MnZnTi2O6 (space group R3), neutral Zn vacancy, 40-atom cell, from the pure elements by PBEsol => ΔEf 1.43 eV
GaPtTi (space group P6_3/mmc), (11-20) surface plane, film 8.7 angstroms in thickness by r2SCAN => mean NN distance 2.606 Å, film thickness (nucleus to nucleus) 7.039 Å, minimum interatomic distance 2.473 Å
Fe4VTa (space group F-43m), manganese-for-iron substitution, 1 of 16 replaced by PBEsol (remark: doubtful) => substitution energy E_sub -0.02 eV
ZnTi3C2 MAX phase, neutral zinc vacancy defect, supercell size: 48 atoms, reference: pure elements by HSE06 (remark: doubtful: it includes the strain energy of another functional's geometry) => ΔEf 2.04 eV
AlGaIn2N4 (space group Amm2), neutral aluminum vacancy defect, cell size N_atoms = 32 by HSE06 (remark: doubtful: the cell, or its vacuum, may be too small for this result) => calculated width of the largest electronic gap close to EF 0.814 eV, calculated HOMO-LUMO energy gap ΔEHL 0.284 eV, total spin magnetic moment of the cell 1 μB, maximum local spin moment 0.367 μB
Rh3Ca2P (space group R-3m), palladium-for-rhodium substitution, 1 of 12 replaced by HSE06 => substitution energy E_sub -0.19 eV
CoNb (space group Pnma), (001) surface plane, film 7.5 angstroms in thickness by HSE06 => calculated bandgap energy 0.00 eV
NiCuSrF6 (space group C2), (100) surface plane, film 10.8 angstroms in thickness by HSE06 => VBM depth below vacuum 8.36 eV
TlLi2AsS4 (space group I-42m), (100) surface plane, film 13.2 angstroms in thickness by r2SCAN => surface energy γ 0.29 J m⁻²
Zn2Hg2CdSe5 (space group Imm2), (010) surface plane, film 4.2 angstroms in thickness by HSE06 => surface energy γ 0.19 J m⁻²
half-Heusler NiTiSb, (110) surface plane, film 6.2 angstroms in thickness by r2SCAN => surface energy γ 1.23 J m⁻²
Mg2SrO3 (space group Immm), (100) surface plane, film 5.0 angstroms in thickness by r2SCAN+D3(BJ)-ATM => surface energy γ 1.81 J m⁻²
BaPdP (space group P-6m2), (11-20) surface, 8.3 Å film by r2SCAN => surface energy γ 0.87 J m⁻²
Al4SeS5 (space group Cm) by r2SCAN+D3(BJ) => enthalpy of formation -1.25 eV atom⁻¹
Cu2HfAs2 (space group P-3m1), S substituting for As, 1 in 18 by MS1 (remark: doubtful: it includes the strain energy of another functional's geometry) => substitution energy E_sub 0.14 eV
Rh4HfLa2Ge3 (space group P-4m2) by HSEsol => average DOS within approximately ±0.4 eV of the Fermi level 0.406 states/eV per atom
MgZn3Cd6S2Te8 (space group P1) by PBEsol (remark: doubtful: it relaxed to a cell whose proportions differ from the given one's by over 8%) => direction-averaged hole mass mh (harmonic mean) 0.420 m₀, ΔE_mix vs. Imm2 Mg2Cd3STe4 and Imm2 Zn2Cd3STe4 1.381 meV per atom
TlO3Cl (space group R3m), (11-20) surface plane, film 6.0 angstroms in thickness by r2SCAN => VBM depth below vacuum 7.03 eV
MoWSTeSe2 (space group Cm) by DSH => calculated bandgap energy 1.43 eV
Pd2CuAl (space group I4/mmm), (100) surface, 12.0 Å film by HSE06 => calculated bandgap energy 0.00 eV
Al8Sc3La (space group P3m1) by r2SCAN => average DOS within approximately ±0.4 eV of the Fermi level 0.537 states/eV per atom
Ga3NPSb (space group Cm), (010) surface plane, film 7.5 angstroms in thickness by PBEsol => calculated bandgap energy 1.30 eV
Ni3PdGeSi3 (space group R3), gold-for-palladium substitution, 1 of 4 replaced by PET-OMAD-S (machine-learned potential) => substitution energy E_sub 1.87 eV
Mg2BeTe2Se (space group Cm) by HSE06 => electron effective mass 0.24 m₀
Ni6TiGe6 (space group P6/mmm), (10-11) surface plane, film 11.3 angstroms in thickness by PBEsol => magnetic moment 0.00 μB per atom
NbScB3 (space group Cmcm) by r2SCAN => average DOS within approximately ±0.4 eV of the Fermi level 0.277 states/eV per atom
AlCuCaBa (space group R3m), zinc-for-aluminum substitution, 1 of 7 replaced by OFR2 (remark: doubtful: it includes the strain energy of another functional's geometry) => substitution energy E_sub 0.06 eV
Ba2Ge2AsP3 (space group C2) by r2SCAN+D3(BJ) (remark: doubtful: it includes the strain energy of another functional's geometry) => enthalpy of formation -0.71 eV atom⁻¹
Nb2TiC2 (space group C2/c), (110) surface plane, film 4.4 angstroms in thickness by r2SCAN => mean NN distance 2.074 Å, film thickness (nucleus to nucleus) 3.532 Å, minimum interatomic distance 2.007 Å
Cu5Pt7 (space group C2/m), (010) surface plane, film 12.1 angstroms in thickness by HSE06 => calculated bandgap energy 0.00 eV
Rh6Ti9Ta (space group Cmmm), near pair by r2SCAN (remark: doubtful) => pair binding energy (negative = bound) 0.016 eV
Ru2TiSi, (110) slab, ≈15 Å thick, Si → Sn substitution at the outermost Si sites by r2SCAN => average DOS within approximately ±0.2 eV of the Fermi level 0.342 states/eV per atom